formula & system & method & remark & ¹⁷O quadrupole coupling C_Q (eQV_zz/h) [MHz] \\
\hline
amorphous InGaZnO4 (cooled at 270 K/ps) & O atom (bonded to 1 In, 1 Ga and 1 Zn at 1.82 to 2.04 Å), defect-free, quenched sample 3 & LAK on r2SCAN geometries & such values missed their lab check; a learned potential made the glass & 5.36 \\